According to optB88-vdW, a (100) slab of ordered Sn₀.₅Ge₀.₅O₂ (space group No. 113) (4.6 Å thick film) (remark: doubtful: it includes the strain energy of another functional's geometry) has a surface energy of 1.04 J/m².